* Co3AlFe2 (P-3m1): PBEsol (remark: doubtful: it includes the strain energy of another functional's geometry) energy of mixing from CoAl and CoFe in the Pm-3m structure -4.687 meV/atom